Calculated properties

Within DFT-r2SCAN, CuO (cupric oxide) (No. 127) (remark: the magnetic order is undecided) is found to have a net moment of 0.2 μB per atom.